First-principles data

1. Tl4H4Te3Se (No. 1): PBEsol+D3(BJ) (remark: doubtful: it includes the strain energy of another functional's geometry) mixing energy relative to TlHSe and TlHTe in the P-1 structure 3.370 meV/atom